LAK on r²SCAN geometries predicts that a Zn atom (bonded to 4 O at 1.91 to 2.00 Å) (the higher in coupling of 2 such) in In-Ga-Zn oxide (amorphous, 2:1:2 metal atomic ratio) (defect-free, quenched sample 5) (remark: such values missed their lab check; a learned potential made the glass) has a C_Q(⁶⁷Zn) of -18.4 MHz.

LAK on r²SCAN geometries predicts that a Zn atom (bonded to 4 O at 1.94 to 2.06 Å) (the higher in coupling of 2 such) in amorphous Ga-Zn oxide (Ga:Zn = 1:5) (defect-free, quenched sample 3) (remark: such values missed their lab check; a learned potential made the glass) has a C_Q(⁶⁷Zn) of 20.4 MHz.

LAK on r²SCAN geometries gives a Zn atom (bonded to 3 O at 1.86 to 1.88 Å) in non-crystalline In-Zn oxide of metal composition In:Zn = 1:5 (defect-free, quenched sample 6) (remark: such values missed their lab check; a learned potential made the glass) a C_Q(⁶⁷Zn) of 56.5 MHz.

LAK on r²SCAN geometries gives a Zn atom (bonded to 4 O at 1.85 to 2.06 Å) in non-crystalline Ga-Zn oxide of metal composition Ga:Zn = 2:1 (defect-free, quenched sample 3) (remark: such values missed their lab check; a learned potential made the glass) a C_Q(⁶⁷Zn) of -31.7 MHz.

LAK on r²SCAN geometries gives a Zn atom (bonded to 4 O; 3.34 Å from the defect) at an O vacancy with one H 2.5 Å away (charge -1; as H on metal; the missing O was bonded to 1 Ga and 2 Zn; the metals nearest to the vacant site are Ga at 1.6 Å, Zn at 1.7 Å, Zn at 2.2 Å, Ga at 2.9 Å and Ga at 3.3 Å) in non-crystalline Ga-Zn oxide of metal composition Ga:Zn = 1:1 (remark: such values missed their lab check; a learned potential made the glass; metals trap two of the electrons) a C_Q(⁶⁷Zn) of 21.4 MHz.

r2SCAN meta-GGA gives a Zn atom (bonded to 4 O; 3.78 Å from the defect) at interstitial H (charge +1; as a hydroxyl; nearest metals Zn at 2.2 Å, Zn at 2.5 Å, In at 2.7 Å, In at 2.8 Å and Zn at 2.8 Å) in non-crystalline In-Zn oxide of metal composition In:Zn = 1:3 (remark: such values missed their lab check; a learned potential made the glass) a C_Q(⁶⁷Zn) of 15.3 MHz and a quadrupolar asymmetry parameter η_Q of 0.32.

LAK on r²SCAN geometries gives a Zn atom (bonded to 4 O; 2.67 Å from the defect) at interstitial H (charge -1; as a hydroxyl; nearest metals Zn at 2.2 Å, Zn at 2.4 Å, Ga at 2.4 Å, Zn at 2.7 Å and Zn at 2.8 Å) in In-Ga-Zn oxide (amorphous, 1:3:6 metal atomic ratio) (remark: such values missed their lab check; a learned potential made the glass; metals trap two of the electrons, and in HSE06 such forms are almost never as stable as charge +1; includes a lasting rearrangement of the glass) a C_Q(⁶⁷Zn) of -16.2 MHz.

r²SCAN with semicore states gives a Zn atom (bonded to 5 O at 1.95 to 2.26 Å) in non-crystalline Ga-Zn oxide of metal composition Ga:Zn = 1:2 (defect-free, quenched sample 4) (remark: such values missed their lab check; a learned potential made the glass) a C_Q(⁶⁷Zn) of 22.9 MHz.